## aluminum yttrium silicon oxide glass (Al0.45Y0.3Si0.25O1.625)
r2SCAN+rVV10 results
remark: a learned potential made the glass
vibrational specific heat (harmonic, T = 500 K): 0.765 J/g·K
vibrational specific heat (harmonic, T = 600 K): 0.803 J/g·K

## W-Ni glass (39 at.% Ni, balance W)
r2SCAN meta-GGA results
remark: a learned potential made the glass; some cells are partly ordered
vibrational specific heat (harmonic, T = 100 K): 0.120 J/g·K
vibrational specific heat (harmonic, T = 150 K): 0.149 J/g·K
vibrational specific heat (harmonic, T = 200 K): 0.163 J/g·K
vibrational specific heat (harmonic, T = 250 K): 0.170 J/g·K
vibrational specific heat (harmonic, T = 300 K): 0.174 J/g·K
vibrational specific heat (harmonic, T = 400 K): 0.179 J/g·K